Sn3Ta2Te10 (space group P-3m1, no. 164) | r²SCAN+rVV10 | formation energy -0.19 eV per atom
MnCdSi (space group P4/nmm, no. 129) | SevenNet-0 (machine-learned potential) (remark: not the ground state; doubtful: it relaxed to a cell whose proportions differ from the given one's by over 8%) | formation energy 0.02 eV per atom